{"formula": "Ni7PtSi8", "sg": "P-1", "xc": "DFT (PBEsol)", "ΔEf [eV/atom]": -0.60}
{"formula": "Ta4Mo3Fe", "sg": "Pmmm", "xc": "DFT (r2SCAN)", "ΔEf [eV/atom]": -0.14}